Calculated properties

Task: estimate the r2SCAN+rVV10 result for the reaction F* + H* → HF(g) (recombinative desorption) at facing atoms of two dimer rows (Ge-F and Ge-H) on otherwise clean germanium (001)-(2×1) surface (in-plane supercell area 2.56 nm²).
Answer: transition-state interatomic distance of the F–H bond made in the reaction 1.30 angstrom, R(Ge-H) in the transition-state geometry, bond broken 1.80 angstrom, R(Ge-F) in the transition-state geometry, bond broken 2.09 angstrom and lower bound on ν_imag at the transition state 1155 cm-1

Task: estimate the r2SCAN+rVV10 on rev-vdW-DF2 geometries result for an ordered monolayer of the sulfonic acid C6H6O3S (R-SO3H → RSO3* + H*, R = phenyl, H* on a surface anion) on bare (001)-oriented monoclinic HfO₂ surface (remark: this kind of calculation missed its lab check; at one density or more, includes a rearrangement of the surface).
Answer: grafting density that minimizes the energy per molecule (candidates 2.53 and 3.79) 2.53 molecules/nm²

Task: estimate the DFT-LDA result for wurtzite GaN with Dy on 4.17% of the cation sites (stress-free, one quasi-random Ga46Dy2N48 cell, uniform polarization reversal through the layered hexagonal structure) (remark: the same calculation in r2SCAN+rVV10 missed its lab check; real films switch at far lower fields).
Answer: forward intrinsic coercive field (maximum-slope estimate from the switching path) 39.1 MV/cm and backward-switching intrinsic E_c, from the steepest gradient of the energy–polarization path 38.8 MV/cm

Q: What does HSE give for Ir on Zn's site in wurtzite ZnO (space group P63mc) (charge 0, spin 3/2, about C3v symmetry, nucleus: O with 3 Zn at 1.96 to 1.97 Å and 1 Ir at 2.15 Å, 2.15 Å from the atom with the most spin, mean of 3 alike)?
A: The ¹⁷O HFC principal value A_ii (lowest in magnitude) is -18.2 MHz, the intermediate-magnitude principal value of the ¹⁷O hyperfine tensor is -18.3 MHz, the largest-magnitude principal value of the ¹⁷O hyperfine tensor is -29.2 MHz and the core spin-polarisation contribution to A_iso(¹⁷O) is 5.83 MHz.

Q: What does RPBE//rev-vdW-DF2 give for the reaction Ni(CH2CHCH2)(Cp)* → Ni(Cp)* + CH2CHCH2* on Ni/Si-terminated NiSi(111) precovered with 2.6 H per nm² (slab cell with a surface area of 1.16 nm²) (remark: the layer rearranges into a higher form than its reference, and a lower one may exist; the barrier may be too high, as the path starts above the reactants' lowest state; the reactant is unbound in this method, so this means little)?
A: The energy barrier for the surface reaction from the adsorbed initial state is 0.98 eV.

Q: What does r²SCAN give for an O atom (bonded to 2 In and 1 Ga; 3.89 Å from the defect) at an O vacancy holding one H (charge -1; as H on metal; the missing O was bonded to 1 In, 2 Ga and 1 Zn; nearest metals Zn at 2.1 Å, In at 2.2 Å, Ga at 2.2 Å, Ga at 2.8 Å and Zn at 3.1 Å) in amorphous indium gallium zinc oxide with an atomic ratio of In:Ga:Zn = 1:4:1 (remark: not checked against measurements; a learned potential made the glass; it may ionize in a larger cell; metals trap two of the electrons, and in HSE06 such forms are almost never as stable as charge +1; without the cell's charged background, about 0.2 eV higher per unit of positive charge; with the core hole its sign may differ)?
A: The initial-state O 1s core-level binding energy shift relative to the O average in the defect-free film is -0.60 eV and the initial-state oxygen 1s core-electron binding energy minus that of the same atom without the defect is -0.15 eV.

Q: What does ωB97M-V/SMD//B3LYP-D4 give for the Sn–N bond-breaking step in wet etching of surface-oxidized tin nitride by aqueous HF with H₃O⁺ (Sn(OH)₃-NHSn(OH)₃ cluster) (3 additional explicit water molecules, 1 M preassociated etchant, incoming ligand binds to the metal first) (remark: this method missed its lab check; includes the metal's uptake of water; the metal may hold too few waters; forms with a further bridge, which can be much lower, were left out)?
A: The Gibbs free energy of the reactant complex relative to the separated reactants at 25 °C is -137.7 kJ/mol, the ΔG_TS2 (Sn-N breaking + H transfer, T = 25 °C, relative to the free reactants) is -87.3 kJ/mol and the relative free energy of the product complex (PC) at 25 °C, with the sum of the isolated reactants set to zero is -199.0 kJ/mol.

Q: What does optB88-vdW//rev-vdW-DF2 give for the formation of HCO* and OH* from HCOOH* on molybdenum (321) precovered with CO at an areal density of 9.0 × 10¹⁴ cm⁻² (slab cell with a surface area of 1.11 nm²) (remark: the same calculation in rev-vdW-DF2 missed its lab check on clean surfaces' barriers; the layer rearranges into a higher form than its reference, and a lower one may exist; the layer has a lower arrangement that the search missed; the barrier may be too high, as the path starts above the reactants' lowest state; the search may have missed a lower arrangement of the layer)?
A: The reverse reaction barrier with respect to separately adsorbed products is 1.50 eV.

Task: estimate the GGA-PBEsol result for the point defect La_{C} in 4H-silicon carbide (space group P6₃mc) (4H, La on the C(h) site, relaxed off-center, q = +2, 1 unpaired electron) (remark: from a small supercell, whose images affect the defect strongly; sensitive to a small gap between the defect's levels).
Answer: k_stretch(La–Si) for the Si closest to La among those adjacent to it or to its initial site 9.7 eV/Å², k_stretch(La–C) for the C closest to La among those adjacent to it or to its initial site 2.8 eV/Å², La–C bond-stretching force constant k (2nd closest C among the neighbours of La and of its original site) 2.5 eV/Å², La–Si bond-stretching force constant k (2nd closest Si among the neighbours of La and of its original site) 8.1 eV/Å², La–Si stretching force constant for the 3rd nearest Si among the neighbors of La and of its initial site 8.1 eV/Å² and La–C stretching force constant for the 3rd nearest C among the neighbors of La and of its initial site 1.7 eV/Å²

Q: What does PBEsol ΔSCF on HSE06+D3(BJ) geometries give for an O atom (bonded to 3 Hf at 2.01 to 2.17 Å; 2.5 Å from the defect's centre; 4.1 Å into the amorphous HfO2 from the interface) at an O vacancy (charge 0; 3.2 Å into the amorphous HfO2 from the interface) in a stack of a-HfO₂ on monolayer WS₂ (remark: atoms' shifts narrowly missed their lab check; one small model of the interface)?
A: The ΔBE(O 1s) vs. the interior mean of defect-free amorphous HfO₂ is 0.00 eV, the initial-state component of the O 1s binding-energy shift, referenced to the average peak position inside the pristine a-HfO₂ is 0.19 eV and the final-state term in ΔE_B(O 1s), taking the interior mean of the defect-free amorphous HfO₂ as zero is -0.19 eV.

Task: estimate the DD-r2SCAN result for Ge on Si's site next to Ge on Si's site in β-Si3N4 (space group P63/m) (net spin 1 μB at charge -1 and 0 μB at charge -2, in a metastable form at charge -2) (remark: one charge is never the lowest (negative U); such values missed their lab check).
Answer: spectral width of the emission at T = 0 K (h⁺ capture, initial q = -2) 0.67 eV

Task: estimate the B2GP-PLYP-D3(BJ)//ωB97X-D3(BJ) result for the gas-phase dissociative electron attachment e⁻ + Cr(CO)5(NCMe) → Cr(CO)5⁻ + MeCN (NCMe: acetonitrile) (remark: not checked against measurements; spin-contaminated).
Answer: thermochemical onset at 0 K -0.24 eV